Calculated properties

## gaseous AsHI⁺, singlet, cation of: hydridoiodoarsenic
ωB97X-D3(BJ) results
zero-point energy: 0.208 eV

## gaseous GaMe2(nPr)⁺, doublet, cation of: dimethyl(propyl)gallium
ωB97X-D3(BJ) results
zero-point energy: 4.470 eV

## gaseous Mo(C4H6)(CO)2, name: (butadiene)dicarbonylmolybdenum
ωB97X-D3(BJ) results
zero-point energy: 2.860 eV

## gaseous MoCpCl(CO)3, name: tricarbonylchloro(cyclopentadienyl)molybdenum
ωB97X-D3(BJ) results
zero-point energy: 3.067 eV